Simulation summary

r2SCAN meta-GGA predicts that the recoil ejection of Cl from the surface of (2×1)-reconstructed Si(100) surface with each dimer bearing one H and one OH, the latter always on the same side of the row, and then 1.7 × 10¹⁴ cm⁻² of Cl put in place of OH (chlorine at a depth of 0.10 Å from the slab's highest atom, attached through 1 Cl–Si bond, recoiling perpendicularly outward, 0 K, 1.18 nm² cell) has a length of the Cl-Si bond anchoring it to the surface prior to recoil of 2.10 Å and a QTAIM charge of the kicked Cl atom prior to the kick of -0.76 e.